DFT results

Within HSE06-D3(BJ)//r2SCAN+rVV10 with a ωB97M-V cluster correction, the etch step (*Si)2(*SiF)Si• + ClF3(g) → (*Si)2(*SiF)SiF + ClF2(g) (the dangling bond taking F from ClF3) on mono-F-terminated Si(100)-(2×1) (one F bonded to each dimer atom) (1.18 nm² cell) (remark: r2SCAN+rVV10 missed its lab check on barriers; a structure isn't fully relaxed; no saddle was found; other bonds change too; semilocal DFT tends to lower or remove radicals' barriers) is found to have an overall barrier (largest rise from any state to a later one, desorption included) of 2.55 eV.
Within RPBE//r2SCAN+rVV10, the etch step *MoO + *O → MoO2(g) (the Mo is an adatom, and takes O from the terrace) on Mo(110) with 8.0 O per nm² on its terrace (1.12 nm² cell) (remark: not checked against measurements; the open-shell product is less sure) is found to have an overall barrier (largest rise from any state to a later one, desorption included) of 3.33 eV.
Within HSE06-D3(BJ)//r2SCAN+rVV10, the etch step (*NH)2(*O)SiF + HF(g) + H2O(g) → (*NH)(*O)SiF2···*NH2 + H2O(g) (HF adding across the Si-N back bond, with H2O as the proton's relay; NH in place of two of the site's O neighbours) on hydroxylated (101) surface of α-cristobalite SiO2 with 4.9 single silanol groups nm⁻² (1.63 nm² cell) (remark: r2SCAN+rVV10 missed its lab check on barriers; a better way to the gas may need less) is found to have an overall barrier (largest rise from any state to a later one, desorption included) of 0.96 eV.
Within r2SCAN+rVV10, the etch step *RhF2 + *F → RhF3(g) (the Rh is an adatom, and takes F from the terrace) on Rh(111) with 1.0 F/nm² on the terrace (0.99 nm² cell) (remark: not checked against measurements; a higher saddle may lie on the way; a structure isn't fully relaxed; r2SCAN+rVV10's magnetism here may be an artefact; the open-shell product is less sure) is found to have an overall barrier (largest rise from any state to a later one, desorption included) of 4.10 eV.
Within HSE06-D3(BJ)//r2SCAN+rVV10, the reaction O-H* + Ti(OiPr)4 → O-Ti(OiPr)3* + iPrOH (first ligand exchange) on non-crystalline HfO2 with 6.7 surface OH per nm² (1.19 nm² cell) (remark: r2SCAN+rVV10 missed its lab check on barriers; one patch of a glass that a learned potential made) is found to have an overall barrier (largest rise from any state to a later one, desorption included) of 1.45 eV.